Calculated properties

Within rev-vdW-DF2, NO on Cu(111) is found to have a nearest surface Cu distance from adsorbate N of 1.99 Å and a N-O bond length of the adsorbed species of 1.21 Å.
Within r²SCAN+rVV10, NMe3 adsorbed on bare Cu2O(111) (adsorbed without dissociation, 0.81/nm²) is found to have a minimum N-Cu distance between adsorbate N and surface Cu of 1.95 Å and a maximum change in C–N bond length upon adsorption of 0.032 Å.